Calculated properties

compound, system, theory, remark, result
"clean NiSi(010) (Pnma setting, b the shortest axis)", "C atom (in C2H6Al; bonded to 2 H and Al, and to Si of the surface) of reacted AlMe3 (split into C2H6Al (on Ni and Si) and CH3 (on Si)), coverage 0.89 per nm²", PBEsol ΔSCF on r2SCAN+rVV10 geometries, "its lab check passed, but had no case like this; the thin slab distorts; the surface is metastable, as it has a lower form; other products may be lower", C 1s core-level binding energy relative to EF (calibrated against one experimental peak) 282.58 eV
"Ru(0001)-p(2×2)-O (θ = 1/4, hcp sites)", "C atom (bonded to 3 H and N; one of 3 alike) of intact adsorbed AlH3(NMe3), coverage 0.99 per nm²", r2SCAN ΔSCF on r2SCAN+rVV10 geometries, "its lab check passed, but had no case like this; at best metastable, as a reacted form is lower; the hole is probably overscreened in this small cell", C 1s core-level binding energy relative to EF (calibrated against one experimental peak) 285.75 eV
amorphous Si3N4 with areal densities of 4.3 × 10¹⁴ NH2/cm² and 4.3 × 10¹⁴ NH/cm², "C atom (bonded to H, 2 C and Mg; one of 6 alike) of intact adsorbed MgCp2, coverage 0.86 per nm²", HSE06 ΔSCF on r2SCAN+rVV10 geometries, "its lab check passed, but had no case like this; one small patch, and a learned potential made the glass; the surface is metastable, as it has a lower form; partly dissociated, with a bond stretched by over 18%", "C 1s core-level binding energy (CLBE, from the surface's pre-adsorption vacuum level, aligned to one measured peak) 287.64 eV"
gaseous tricarbonyl(methylcyclopentadienyl)manganese (Mn(MeCp)(CO)3), "C atom (bonded to 3 H and C), isolated molecule", HSE06 ΔSCF on r2SCAN+rVV10 geometries, "its lab check passed, but lacked some of these elements", "EB(C 1s) (E_vac = 0, calibrated to one experimental line) 291.16 eV; C 1s CLS relative to C coordinated to 4 H in an isolated CH4 molecule 0.32 eV"
uncovered (110) face of tungsten, "C atom (bonded to H and 2 C) of intact adsorbed RuCp2, coverage 0.88 per nm²", RPBE ΔSCF on r2SCAN+rVV10 geometries, "its lab check passed, but had no case like this; partly dissociated, with a bond stretched by over 18%", C 1s core-level binding energy relative to EF (calibrated against one experimental peak) 284.23 eV
amorphous Al2O3 with 7.2 F per nm², "C atom (bonded to 3 H and Ga, and to Al of the surface) of intact adsorbed GaMe3, coverage 0.90 per nm²", PBEsol ΔSCF on r2SCAN+rVV10 geometries, "its lab check passed, but had no case like this; one small patch, and a learned potential made the glass; the surface is metastable, as it has a lower form; at best metastable, as a reacted form is lower; a bond of the surface opens", "C 1s core-level binding energy (CLBE, from the surface's pre-adsorption vacuum level, aligned to one measured peak) 290.74 eV"
amorphous SiO2 surface at a coverage of 4.1 OH per nm², "C atom (in a molecule with no bond to the surface; bonded to 3 H and O) of intact adsorbed MeOH, coverage 0.69 per nm²", PBEsol ΔSCF on r2SCAN+rVV10 geometries, "its lab check passed, but had no case like this; one small patch, and a learned potential made the glass; the surface is metastable, as it has a lower form", "C 1s core-level binding energy (CLBE, from the surface's pre-adsorption vacuum level, aligned to one measured peak) 292.10 eV"
gaseous ethylmethylamine (HNEtMe), "C atom (bonded to 2 H, N and C), isolated molecule", PBEsol ΔSCF on r2SCAN+rVV10 geometries, -, "EB(C 1s) (E_vac = 0, calibrated to one experimental line) 291.36 eV; C 1s CLS relative to C coordinated to 4 H in an isolated CH4 molecule 0.52 eV"
uncovered (111) face of copper, "C atom (bonded to H, C and N; 3.0 Å above the adsorbate-free surface's top heavy atom) of intact adsorbed imidazole, coverage 1.14 per nm²", PBEsol ΔSCF on r2SCAN+rVV10 geometries, "its lab check passed, but had no case like this; the hole is probably overscreened in this small cell", C 1s core-level binding energy relative to EF (calibrated against one experimental peak) 285.79 eV
amorphous HfO2 surface at a coverage of 6.7 OH per nm², "C atom (bonded to 3 H and C) of intact adsorbed HexSH, coverage 0.84 per nm²", HSE06 ΔSCF on r2SCAN+rVV10 geometries, "its lab check passed, but had no case like this; one small patch, and a learned potential made the glass", "C 1s core-level binding energy (CLBE, from the surface's pre-adsorption vacuum level, aligned to one measured peak) 289.13 eV"
amorphous InGaZnO4 surface at a coverage of 6.9 OH per nm², "C atom (in a molecule with no bond to the surface; bonded to H, 2 C and Ru; one of 8 alike) of intact adsorbed Ru(EtCp)2, coverage 0.86 per nm²", r2SCAN ΔSCF on r2SCAN+rVV10 geometries, "its lab check passed, but had no case like this; one small patch, and a learned potential made the glass; the surface is metastable, as it has a lower form", "C 1s core-level binding energy (CLBE, from the surface's pre-adsorption vacuum level, aligned to one measured peak) 289.25 eV"
gaseous tetraethyltin (SnEt4), "C atom (bonded to 3 H and C; one of 4 alike), isolated molecule", r2SCAN ΔSCF on r2SCAN+rVV10 geometries, -, "EB(C 1s) (E_vac = 0, calibrated to one experimental line) 290.35 eV; C 1s CLS relative to C coordinated to 4 H in an isolated CH4 molecule -0.49 eV; initial-state contribution to the C 1s core-level shift relative to C bonded to 4 H in gas-phase CH4 0.31 eV; final-state term of ΔBE(C 1s) vs. gas-phase CH4 (reference C bonded to 4 H) -0.80 eV"
clean (100) surface of silicon with p(2×2) ordering of buckled dimers, "C atom (bonded to 3 H and N) of intact adsorbed MeNH2, coverage 0.85 per nm²", PBEsol ΔSCF on r2SCAN+rVV10 geometries, -, "C 1s core-level binding energy (CLBE, from the surface's pre-adsorption vacuum level, aligned to one measured peak) 291.55 eV"
gaseous di-sec-butylamine (HNsBu2), "C atom (bonded to 3 H and C; the 3rd highest in binding energy of 3 such; one of 2 alike), isolated molecule", r2SCAN ΔSCF on r2SCAN+rVV10 geometries, -, "EB(C 1s) (E_vac = 0, calibrated to one experimental line) 290.10 eV; C 1s CLS relative to C coordinated to 4 H in an isolated CH4 molecule -0.74 eV; initial-state contribution to the C 1s core-level shift relative to C bonded to 4 H in gas-phase CH4 0.03 eV; final-state term of ΔBE(C 1s) vs. gas-phase CH4 (reference C bonded to 4 H) -0.77 eV"
clean (100) surface of germanium with p(2×2) ordering of buckled dimers, "C atom (in C2H6N; bonded to 3 H and N; one of 2 alike) of the adsorbed product of the step SiMe3(NMe2) → SiMe3* + NMe2*, coverage 0.78 per nm²", r2SCAN ΔSCF on r2SCAN+rVV10 geometries, "its lab check passed, but had no case like this; the product may have lower forms", "C 1s core-level binding energy (CLBE, from the surface's pre-adsorption vacuum level, aligned to one measured peak) 289.81 eV"
AlN(0001) slab with a mixed top termination of 75% Al–NH2 and 25% Al–NH3, "C atom (in C2H3O2, which has no bond to the surface; bonded to 3 H and C) of reacted acetic acid (split into C2H3O2 (with no bond to the surface) and H (on N)), coverage 1.00 per nm²", r2SCAN ΔSCF on r2SCAN+rVV10 geometries, "its lab check passed, but had no case like this; the slab has an unscreened polarization field; the slab's own field lowers the top's lines by roughly 0.55 eV against the substrate's; other products may be lower", "C 1s core-level binding energy (CLBE, from the surface's pre-adsorption vacuum level, aligned to one measured peak) 288.74 eV"
OH-terminated anatase TiO2(001) (4.7 terminal OH nm⁻²), "C atom (in C2H5S; bonded to 3 H and C) of the adsorbed product of the step OH* + EtSH → SEt* + H2O, coverage 0.78 per nm²", PBEsol ΔSCF on r2SCAN+rVV10 geometries, "its lab check passed, but had no case like this; the real surface's full reconstruction is left out; the product may have lower forms", "C 1s core-level binding energy (CLBE, from the surface's pre-adsorption vacuum level, aligned to one measured peak) 289.81 eV"
(110) surface of molybdenum with a 2×1 superstructure of oxygen in threefold hollows at half-monolayer coverage, "C atom (in CH3; bonded to 3 H, and to 3 Mo of the surface) of reacted AlMe3 (split into C2H6Al (on O) and CH3 (on Mo)), coverage 0.89 per nm²", r2SCAN ΔSCF on r2SCAN+rVV10 geometries, "its lab check passed, but had no case like this; other products may be lower", C 1s core-level binding energy relative to EF (calibrated against one experimental peak) 283.71 eV
"p(2×2)-O/Ir(111) (0.25 ML, fcc hollow)", "C atom (bonded to H, 2 C and Ir; one of 7 alike) of intact adsorbed (1,3-cyclohexadiene)(methylcyclopentadienyl)iridium, coverage 0.98 per nm²", RPBE ΔSCF on r2SCAN+rVV10 geometries, "its lab check passed, but had no case like this", C 1s core-level binding energy relative to EF (calibrated against one experimental peak) 284.73 eV
gaseous pentaethoxoniobium (Nb(OEt)5), "C atom (bonded to 3 H and C; one of 5 alike), isolated molecule", PBEsol ΔSCF on r2SCAN+rVV10 geometries, "its lab check passed, but lacked some of these elements", "EB(C 1s) (E_vac = 0, calibrated to one experimental line) 290.32 eV; C 1s CLS relative to C coordinated to 4 H in an isolated CH4 molecule -0.52 eV"
gaseous phenol, "C atom (bonded to H and 2 C; the highest in binding energy of 3 such; one of 2 alike), isolated molecule", RPBE ΔSCF on r2SCAN+rVV10 geometries, -, "EB(C 1s) (E_vac = 0, calibrated to one experimental line) 290.22 eV; C 1s CLS relative to C coordinated to 4 H in an isolated CH4 molecule -0.62 eV"
bare (110) face of RuAl, "C atom (bonded to H and 2 O, and to Ru of the surface) of intact adsorbed HCOOH, coverage 1.00 per nm²", PBEsol ΔSCF on r2SCAN+rVV10 geometries, "its lab check passed, but had no case like this; at best metastable, as a reacted form is lower", C 1s core-level binding energy relative to EF (calibrated against one experimental peak) 286.69 eV
clean C54-TiSi2(001), "C atom (bonded to H and 2 C; one of 4 alike) of intact adsorbed RuCp2, coverage 0.64 per nm²", RPBE ΔSCF on r2SCAN+rVV10 geometries, "its lab check passed, but had no case like this; the thin slab distorts; the surface is metastable, as it has a lower form; partly dissociated, with a bond stretched by over 18%; a charge-transfer final state, so the main line may lie higher", C 1s core-level binding energy relative to EF (calibrated against one experimental peak) 284.12 eV
bare Co(0001), "C atom (in C4H4S; bonded to H and 2 C, and to Co of the surface; C-C 1.43 to 1.45 Å, C-surface Co 2.30 Å) of reacted thiophene (rearranged), coverage 1.19 per nm²", r2SCAN ΔSCF on r2SCAN+rVV10 geometries, "its lab check passed, but had no case like this; other products may be lower", C 1s core-level binding energy relative to EF (calibrated against one experimental peak) 284.52 eV